Simulation summary

[Boltzmann equation in r2SCAN, with Ca's mass set to 87.6] monoclinic Ca2Zr3O8 (C2/m), temperature: 300, mass of: Ca, mass: 87.6: relative coherence contribution to the lattice thermal conductivity at room temperature (BTE, r2SCAN, one element's mass changed) = 5.91 %, Γ_4ph/Γ_total of heat-carrying phonons at room temperature (r2SCAN, BTE, mass of one element changed) = 4.3 %, mean free path above which phonons carry half of the heat at room temperature (Boltzmann transport equation, r²SCAN, altered mass for one element) = 49.0 nm, BTE-calculated LTC along the a axis at room temperature using r2SCAN with one element assigned a different mass = 4.94 W m⁻¹ K⁻¹, phonon thermal conductivity along the b axis at room temperature from r²SCAN Boltzmann transport calculations with the mass of one atomic species modified = 6.16 W m⁻¹ K⁻¹, lattice thermal conductivity along the c axis at room temperature (BTE, r2SCAN, one element's mass modified) = 6.80 W m⁻¹ K⁻¹